1. ZnNiRuO4 (space group P4_122, No. 91): r²SCAN+U E_form -1.4 eV per atom
2. Ba2Tc2O3(PO4)2 (space group R-3m, No. 166): hybrid DFT (HSE06) E_form -2.3 eV per atom
3. KFeCrV2O8(OH) (space group P2_1/m, No. 11): DFT (r2SCAN) E_form -2.2 eV per atom
4. Mn2FeN2 (space group I4/mmm, No. 139): DFT (r2SCAN) E_form -0.5 eV per atom